Calculated properties

[PBEsol ΔSCF on r2SCAN+rVV10 geometries] am-HfO2 with a surface OH concentration of 6.7 per nm², Si atom (in SiH3; bonded to 3 H, and to O of the surface) of reacted SiH3Cl (split into SiH3 (on O) and Cl (on Hf)), adsorption density 0.84 nm⁻² (remark: not checked against measurements; one small patch, and a learned potential made the glass; other products may be lower): Si 2p3/2 CLS (reference: Si bonded to 3 H and Cl in SiH3Cl gas) = -2.25 eV
[rev-vdW-DF2] clean rutile TiO2 (110) surface, ordered monolayer of the carboxylic acid C19H38O2 (R-COOH → RCOO* + H*, R = octadecyl, H* on a surface anion) (remark: not checked against measurements; sensitive to the slab's thickness; a small difference, which magnifies errors; at one density or more, not every molecule is bonded to the surface; at one density or more, protons moved, so the layer isn't quite the equation's product): grafting energy per additional molecule between grafting densities of 3.49 and 5.23 nm⁻² (negative = favourable) = -2.4 eV
[HISS + one-dimensional multiphonon theory with HSE06 coupling] alpha-Al2O3, C_Al defect, spin-polarized, total moment 0 μB at charge state +1 and 1 μB at charge state 0 (remark: such values missed their lab check badly, and real capture can be far faster): σp(T = 300 K) for direct multiphonon capture of a hole at a defect of charge 0 = 2.6e-22 cm²
[r2SCAN+rVV10 on rescaled r2SCAN geometries] hexagonal TaN (space group P-62m), He trapped at a vacancy of N, He adjacent to 3 Ta and 1 N (remark: not checked against measurements): interstitial He–vacancy binding energy without zero-point correction (positive = attractive) = 1.11 eV, zero-point-corrected vacancy binding energy E_bind of interstitial He (ZPE from r2SCAN, positive when binding is favorable) = 1.08 eV
[HSE06-D3(BJ)//r2SCAN+rVV10] OH-covered wurtzite ZnO(0001) with 5.6 bridging OH groups per nm², reaction OH* + H2S → SH* + H2O (surface group's replacement), 1.08 nm² supercell (remark: not checked against measurements; other bonds change too; the polar slab has an unscreened field; the product isn't quite the equation's): overall reaction energy, from separated reactants to separated products = -1.08 eV, desorption energy of the gaseous product = 0.91 eV
[HSE06+D3(BJ)] H interstitial near the amorphous SiO2/monolayer MoS2 interface, interface 2, 0.4 Å deep in monolayer MoS2, binds 1 O when in charge state +1 and 1 S when in charge state -1 (remark: one site in one model; this method missed its lab check; includes rebonding): ΔQ (+1/-1) = 5.5 amu^½ Å
[r2SCAN+rVV10] amorphous SiOCN network in which 11% of the atoms are hydrogen (simulation cell Si40O40N18C10H14), reaction Si-C + HCl → Si-Cl + H-C of one molecule with one Si-C bond, at one 2.02 Å bond picked as typical, with the attacked Si bonded to 2 O and 2 C, and the leaving C to 4 Si at angles of 100°, 110° and 122° to the bond, at the transition state (remark: the glass is a bond-switching model; other bonds change too; the highest of 2 saddles): Bader charge on the attacked Si atom = 3.10 e, Bader charge q(C) of the leaving atom = -2.74 e, Bader effective charge of the Cl atom originating from the molecule = -0.76 e, Bader charge on the transferred H atom = 0.64 e
[LDA] Ca-Sn codoped zincblende AlN with 12.5% and 12.5% of the cations replaced, respectively, stress-free, Al36Ca6Sn6N48 SQS supercell, one configuration (remark: not checked against measurements): a-axis lattice constant = 4.508 Å
[PBE0-D3(BJ)/SMD//B3LYP-D4 with no outer waters and a literature proton hydration energy] ionization equilibrium [La(SO4)(H2O)8]⁺ ⇌ H⁺ + [La(SO4)(OH)(H2O)6] + H2O in aqueous media, ligand, in any protonation state: sulfate (remark: the same calculation in ωB97M-V/SMD missed its lab check; the method's mean absolute error on like measurements is 4.1 log units): pK_a at 25 °C = 13.0
[rev-vdW-DF2] reaction Hf(CH3O)(MeCp)* → Hf(CH3O)* + (MeCp)* on Si-terminated HfSi(210) (axes b < c < a) (remark: this method puts whole depositions too far uphill): ΔEr (each adsorbed species calculated separately) = 1.54 eV
[HSE06 on r2SCAN geometries] amorphous Ga-Zn-O with Ga:Zn = 2:1, O atom (bonded to 2 Ga and 1 Zn; 1.97 Å from the defect) at interstitial H (charge -1; as a hydroxyl; nearest metals Ga at 2.4 Å, Ga at 2.5 Å, Ga at 2.6 Å, Ga at 2.8 Å and Zn at 3.0 Å) (remark: such values missed their lab check; a learned potential made the glass; metals trap two of the electrons; includes a lasting rearrangement of the glass): nuclear quadrupole coupling constant C_Q of ¹⁷O = 5.41 MHz
[r²SCAN] amorphous In-Ga-O with In:Ga = 2:1, 14 non-hydroxyl O atoms (those within 4 Å of the defect) at interstitial H (charge -1; as a hydroxyl; nearest metals In at 2.5 Å, Ga at 2.7 Å, In at 2.8 Å, In at 2.8 Å and Ga at 2.9 Å) (remark: not checked against measurements; a learned potential made the glass; it may ionize in a larger cell; metals trap two of the electrons, and in HSE06 such forms are almost never as stable as charge +1; includes a lasting rearrangement of the glass; without the cell's charged background, about 0.2 eV higher per unit of positive charge): mean O 1s binding energy shift in the initial-state approximation, relative to the same atoms without the defect = -0.15 eV